Simulation summary

With PET-MAD-S 1.6 (machine-learned potential), we obtain for Hg3STe2 (Imm2) a bulk modulus of 43 GPa. With r2SCAN, we obtain for an isolated sheet of Ta2Te2Se a cell length a of 3.485 angstrom, a lattice parameter b of 20.57 angstrom and a vertical distance between the top and bottom atoms of 4.360 angstrom. Calculations on a Hf4VN4(100) slab (I4/m) (film thickness 13.8 Å) with r2SCAN yield a WF of 2.54 eV. Calculations on Fe2CoSnN (P4/mmm) with r2SCAN yield a cell length a of 3.837 angstrom and a cell parameter along the c axis of 3.972 angstrom. With r2SCAN, we obtain for the neutral hydrogen interstitial in TaNb2Mo5 (I4/mmm) (32-atom host supercell, chemical potentials taken from the elemental phases) an energy of formation of -0.03 eV. With PET-OMat-S (machine-learned potential), we obtain for NbVAs2Te2 (C2/c) a Hill shear modulus of 59.24 GPa, a Hill Young's modulus EH of 142.6 GPa, a highest Gamma-point phonon wavenumber of the calculated cell of 259.1 cm-1, a mixing energy relative to NbAsTe and VAsTe in the Immm structure of 13.68 meV atom⁻¹, a νH of 0.204 and a longitudinal wave velocity of the polycrystalline aggregate of 4.601 km s⁻¹. Calculations on a copper substitutional on zinc in RbNaZnS2 (C2/c) (site fraction 1/6) with DSH yield a calculated gap between the highest occupied and lowest unoccupied levels of 4.471 eV, a total magnetic moment per cell of 1 μ_B and a maximum local spin moment of 0.866 μ_B. With LDA, we obtain for a phosphorus substitutional on tellurium in ScTeSe (Cmcm) (8.33% P doping) a near-Fermi-level density of states (DOS, window half-width ≈ 0.4 eV) of 0.269 states/eV per atom. With PBEsol, we obtain for a V2NbTa2C5(110) slab (I4/mmm) (film thickness 6.5 Å) an E_surf of 1.59 J/m^2. With r2SCAN, we obtain for a Zr4Ag3(100) slab (I4/mmm) (film thickness 6.7 Å) a near-Fermi-level density of states (DOS, window half-width ≈ 0.2 eV) of 0.984 states/eV per atom. Calculations on the (11-20) surface of Hf2Ti2C3N (R-3m) (6.3 Å film) with HSE06 yield a calculated band gap of 0.00 eV. Calculations on a Rh5Pt(110) slab (P4/mmm) (film thickness 3.8 Å) with r2SCAN yield a calculated band gap of 0.00 eV. Calculations on a Hf3TaRh2(110) slab (P4/mmm) (film thickness 9.2 Å) with r2SCAN yield a WF of 4.16 eV. With PBEsol, we obtain for a CoNi(001) slab (C2/m) (film thickness 7.5 Å) a WF of 5.05 eV. With LDA, we obtain for an isolated sheet of Hf3Zr2S2Se8 (Cm) (2-layer) an ionisation energy of 5.92 eV. Calculations on a platinum substitutional on palladium (next to 2 Cu, 2 In and 8 Pd) in Pd6CuIn (P4/mmm) (site fraction 1/24) with r2SCAN+rVV10 yield a near-Fermi-level density of states (DOS, window half-width ≈ 0.4 eV) of 0.815 states/eV per atom. Calculations on ZrV2B2 (I4/mmm) with PET-OMat-S (machine-learned potential) yield a Hill shear modulus of 124.2 GPa, a Hill Young's modulus EH of 311.7 GPa, a stiffness matrix element C11 of 305.6 GPa, a stiffness matrix element C12 of 192.6 GPa, a stiffness matrix element C13 of 117.0 GPa and a stiffness matrix element C33 of 446.0 GPa. With HSE06, we obtain for a SrAg2Te2(10-11) slab (P-3m1) (film thickness 10.6 Å) a calculated band gap of 1.96 eV. Calculations on InSiTe3 (C2/m) with MACE-MPA-0+D3(BJ) (machine-learned potential) yield a volume of 30.8 Å3/atom. Calculations on In5Sn6 (C2/m) with LDA (remark: doubtful: it includes the strain energy of another functional's geometry) yield an E_f of 0.08 eV atom⁻¹. Calculations on a CoGe(001) slab (Pnma) (film thickness 9.1 Å) with r2SCAN+rVV10 yield an E_surf of 2.30 J/m^2. Calculations on AuCu3Sn2Bi2 (P3m1) with r2SCAN yield a volume of 21.1 Å3/atom. With HSE06, we obtain for CoPt2 (I41/amd) a calculated band gap of 0.00 eV. Calculations on a cadmium substitutional on copper in Li5CuO4 (C2/m) (site fraction 1/7) with r2SCAN+D4 yield a substitution energy E_sub of 0.79 eV. With HSE06+D3(BJ), we obtain for neutral antisite sulfur on the tin sublattice (site 2 of 4) in Sn4S3Se2Te3 (P3m1) (36-atom host supercell, chemical potentials taken from the elemental phases) (remark: doubtful: it includes the strain energy of another functional's geometry) an energy of formation of 1.45 eV. With r2SCAN, we obtain for Sr4Mg2Bi3P (Cm) a transverse acoustic velocity vT in polycrystalline form of 1.997 km s⁻¹ and a Debye temperature ΘD from the average sound velocity of 204.2 K. With r2SCAN, we obtain for a BeP2(001) slab (C2/c) (film thickness 11.2 Å) an ionisation energy of 4.53 eV. Calculations on a neutral Sr vacancy (next to 4 Ga and 3 Zn) in Sr4Zn3Ga (Pmm2) (32-atom cell, from the pure elements) with r2SCAN yield an energy of formation of 1.88 eV. With r2SCAN, we obtain for a WRhPtNi(100) slab (I-4m2) (film thickness 9.5 Å) a WF of 5.08 eV. Calculations on a Mo2Zn(10-10) slab (P-3m1) (film thickness 19.1 Å) with r2SCAN+D3(BJ) yield a near-Fermi-level density of states (DOS, window half-width ≈ 0.2 eV) of 0.581 states/eV per atom. Calculations on the (010) surface of Pd2In (Pnma) (8.4 Å film) with r2SCAN yield a WF of 4.45 eV. With PBEsol0, we obtain for Ir substituting for Co (site 1 of 2) in Co3C2Se2O10 (C2/m) (1 in 6) a calculated largest gap near EF of 2.188 eV, a calculated gap between the highest occupied and lowest unoccupied levels of 0.539 eV, a total magnetic moment per cell of 14 μ_B and a maximum local spin moment of 2.690 μ_B.